DFT results

LDA on r2SCAN+rVV10 geometries predicts that a short-circuited IrO2(100)/Hf0.5Zr0.5O2(001)/IrO2(100) capacitor with a polar Pca2_1 film and O-terminated electrodes (8 cation planes thick, ordered alloy, rutile IrO2 strained to fit the film, abrupt single-domain model, polarization counted from cubic fluorite, with 1 O added for each outermost cation at its top interface, polarized toward the top interface) (remark: not checked against measurements; carriers spilled into the film in r2SCAN+rVV10, so barriers and fields reflect a pinned band edge, not the interface) has an out-of-plane E-field in the film (negative if depolarizing) of 7.3 MV/cm.
HSE06//r2SCAN+rVV10 gives the removal of one surface atom as TiBr4(g) on surface obtained from bare rutile TiO2(110) by removing 5.2 O per nm² and incorporating 2 Br for every O lost (1.15 nm^2 surface supercell) (remark: not checked against measurements; a rebuilt layer, which a real surface needn't reach; an upper bound; sensitive to the slab's thickness) a removal energy at the easiest site found, with any ligands taken from the surface of 0.52 eV.